Computed values

Q: What does r2SCAN give for hexagonal Ti₄SnC₂P (P6̄m2)?
A: The band centre from the Fermi level (filled shells, C 2p) is -3.39 eV, the electrons per atom (filled shells, P 3p) is 3.8 and the band centre from the Fermi level (filled shells, P 3p) is -3.32 eV.

Task: estimate the r2SCAN+rVV10 result for Tl2InUTe4 (P2/m).
Answer: band centre from the Fermi level (filled shells, Te 5p) -2.55 eV